DFT results

polar orthorhombic (Pca21) ZrO2 with Sn on 6.25% of the cation sites ((001) film at 0% biaxial strain, one quasi-random Zr30Sn2O64 cell, uniform polarization reversal with the polar and spacer layers swapping roles) was studied in r2SCAN+rVV10, where its mean displacement of the anion sublattice relative to the cation sublattice equals 0.557 Å and its Z* of an anion averaged over its travel equals -1.96 e.
Within r2SCAN ΔSCF, an O atom (bonded to 1 Mg at 2.05 Å and 3 Hf at 2.11 to 2.19 Å; bonded to the added Mg; 4.3 Å into the monoclinic HfO2(010) from the electrode's outer plane) at Mg on Hf's site (3.2 Å into the monoclinic HfO2(010) from the electrode's outer plane) in a stack of monoclinic HfO₂(010) slab contacted on both sides by TiN(001) (remark: atoms' shifts narrowly missed their lab check; one small model of the interface; the stack has a lower, rebuilt form) is found to have a defect-induced shift in the O 1s binding energy of the same atom of -0.29 eV.
Within GGA-PBEsol, the antimony interstitial in rhombohedral LaAlO₃ [R3̄c, No. 167] (lowest-energy state along the hop path) (remark: rough, as the host's stress is far from linear; a rival form or path lies close; not checked against measurements) is found to have a lowest principal value of the elastic dipole tensor for q = +3, E_F = E_VBM (positive = expansive) of 32.3 eV, a P_2 (principal elastic dipole components ordered P_1 ≤ P_2 ≤ P_3, positive = expansive), q = +3, E_F = E_VBM of 34.2 eV and a P_1 in the +3 charge state for E_F = E_v (elastic dipole principal values ordered P_1 ≥ P_2 ≥ P_3, positive for dilatation of the crystal) of 55.3 eV.
Within GGA-PBEsol, a perovskite BaTiO₃/CaTiO₃ (111) superlattice ((2,2) stacking, σ = 0, R3, pseudocubic setting, a ≤ b ≤ c) (remark: not checked against measurements; the cell is polar, so this may be a frozen ferroelectric's response) is found to have an ionic polarisation (point-charge model, formal valences) of 27.8 μC cm⁻².